First-principles data

overall reaction WBr5(g) + (5/3) Al(CH3)3(g) → W(s) + (5/3) AlBr3(g) + (5/2) C2H6(g) / ωB97M-V with measured sublimation enthalpies (remark: this method missed its lab check) / reaction enthalpy at 298 K: -6.44 eV
reaction Pt(acac)2(g) + 6 H2O(g) → Pt(s) + 10 CO(g) + 13 H2(g), acac: acetylacetonate / ωB97M(2) with measured sublimation enthalpies (remark: the same calculation in ωB97M-V missed its lab check) / reaction enthalpy at 298 K: 10.14 eV